| crystal | space group | case | theory | remark | result | measured |
|---|---|---|---|---|---|---|
| Mo4 Nb1 W2 | I4mm | - | LDA | - | D(E) averaged from about 0.2 eV below to about 0.2 eV above EF 0.480 states/eV per atom | - |
| LaAlTa2O8 | I-4 | - | B3LYP | - | calculated direct gap Eg,dir 5.101 eV | - |
| Nb2V2C3N | R-3m | - | vdW-DF2 | - | V/N 10.7 Å³/atom | - |
| Fe2 Si2 U1 | I4/mmm | biaxial ε∥ = +0.75%, (001) plane | LDA | - | calculated VBM–CBM gap 0.00 eV | unstrained Fe2 Si2 U1 (ThCr2Si2 type, I4/mmm): band gap 0 eV (a metal, no gap) |
| CuH | P63mc | -2.4% biaxial strain in the (0001) plane | PBEsol | - | length of lattice vector a 2.761 Å; unit-cell edge length c 4.632 Å; crystal density 7.009 g/cc; mean NN distance 1.701 Å; minimum distance from Cu to its nearest neighbors 1.701 Å; longest Cu bond length in the first coordination shell 1.722 Å | unstrained CuH (wurtzite, P63mc): a = 2.89, c = 4.61 Å (X-ray and neutron diffraction), density 6.39 g/cm³ |
| CH7N7O4 | Pc | - | HISS | - | calculated direct gap Eg,dir 4.595 eV | - |
| MgCu2SiSSe3 | Cm | +1.6% biaxial strain in the (001) plane | WC | - | electron band mass 0.15 m_0 | - |
| Cu3Mg | Pm-3m | - | EAM (force field) | - | lowest Γ-point phonon frequency excluding acoustic modes (imaginary reported as negative) 98.61 cm-1 | - |
| Al1 Co1 Ga1 Y1 | Cmc21 | - | r2SCAN | - | ΔEf -0.52 eV/atom | - |
| Ge1 Ni2 S4 | Fd-3m | biaxial ε∥ = +1.5%, (001) plane | HSE06 | doubtful: the cells may differ in a second way, such as a distortion that only some of them made, so their differences needn't come from the stated change | calculated VBM–CBM gap 0.00 eV | - |
| Pd8 Zr1 | I4/mmm | at p = 8 GPa | EAM (force field) | - | V/N 15.0 Å³/atom | - |
| Ba1 Hf1 Na2 Se4 | I-42m | - | PET-OMAD-S (machine-learned potential) | - | lowest Γ-point phonon frequency excluding acoustic modes (imaginary reported as negative) 34.36 cm-1 | - |
| Ni2 Pd1 Pt2 Ru1 | P4/mmm | biaxial ε∥ = +2%, (001) plane | PBEsol | - | length of lattice vector a 2.744 Å; unit-cell edge length c 10.63 Å; crystal density 14.83 g/cc; mean NN distance 2.609 Å; minimum distance from Ru to its nearest neighbors 2.698 Å; longest Ru bond length in the first coordination shell 2.744 Å | - |
| I4 Li2 Mg1 | Cmmm | - | AM05 | - | V/N 30.9 Å³/atom | - |
| Mo1 S6 Se2 Sn3 | C2/m | - | MACE-MPA-0 (machine-learned potential) | - | bulk modulus 31 GPa | - |
| Ag2ScInS4 | P2221 | - | optPBE-vdW | - | calculated direct gap Eg,dir 1.444 eV | - |
| Co2 Ti1 Zr1 | Fm-3m | biaxial ε∥ = -2.4%, (111) plane | N12 | - | net magnetic moment μ 0.00 μB per atom | - |
| CuAg3Mo2Te8 | F222 | - | GW (G₀W₀@r²SCAN) | - | calculated VBM–CBM gap 0.72 eV | - |
| Sc2OS2 | P4/nmm | +3.6% biaxial strain in the (001) plane, other dimensions held | HSEsol | - | calculated VBM–CBM gap 0.85 eV | - |
| Fe3Pt | P2/m | on the lattice of Fe3Ni | LDA (VWN) | - | D(E) averaged from about 0.2 eV below to about 0.2 eV above EF 1.127 states/eV per atom; ⟨vF⟩ 3.034 10⁵ m/s; spin polarization P close to the Fermi level -7.73 %; highest spin moment of any atom 2.308 μB | unstrained Fe3Pt (Cu3Au type, Pm-3m): ordered moment 2.7 μB (for Fe, 4.2 K, atomically ordered) |
| Mg3 S2 Te1 | Immm | - | PBEsol | - | Debye temperature (elastic) 415.0 K | - |
| SNF | P-421c | - | HSE06+D3(BJ) | - | strong-absorption edge at α = 10 × 10⁴ cm⁻¹ 5.617 eV; reflectance R at λ = 589 nm 8.511 %; refractive index at a wavelength of 589 nm 1.824; extinction coefficient at 589 nm 0.000; refractive index at a wavelength of 193 nm 2.158; extinction coefficient at 193 nm 0.961 | - |
| Cs1 S1 Sc1 Se1 | R3m | - | PBEsol | - | ΔEf -1.67 eV/atom | - |
| I1 S4 Ti2 Y1 | P4/mmm | biaxial ε∥ = -3%, (001) plane | PET-OMAD-S (machine-learned potential) | - | strain energy 31.23 meV per atom; mean in-plane stress σ∥ (positive = tensile) -7.090 GPa | - |
| LuPtSi | I41md | - | MACE-MPA-0 (machine-learned potential) | without LO-TO splitting | highest Γ-point phonon frequency 359 cm-1 | - |
| B2 Ba2 Ca1 Se6 | C2/m | - | GLLB-SC | - | hole effective mass (harmonic mean over directions) 0.657 m_0 | - |
| Cl1 F1 Na1 | I4/mmm | biaxial ε∥ = +1.6%, (110) plane | HSE06+BSE | - | ground-state direct-exciton binding energy 3.045 eV | - |
| Ge4 S1 Se5 | C2/m | - | HSE06 | - | calculated VBM–CBM gap 0.00 eV | - |
| Nb1 S2 Se2 Sn1 | R3m | at p = 3 GPa | mBEEF | - | calculated VBM–CBM gap 0.00 eV | - |
| Bi1 Cu2 Sn1 | P-3m1 | P-3m1-ordered, unlike-pair fraction 25% | r2SCAN | - | calculated VBM–CBM gap 0.00 eV | - |
| Mo1 Nb1 Se4 | Pmmn | - | rev-vdW-DF2 | - | D(E) averaged from about 0.4 eV below to about 0.4 eV above EF 0.566 states/eV per atom | - |
| face-centered cubic Rn | - | - | PET-MAD-S 1.6+D3(BJ) (machine-learned potential) | - | V/N 66.5 Å³/atom | - |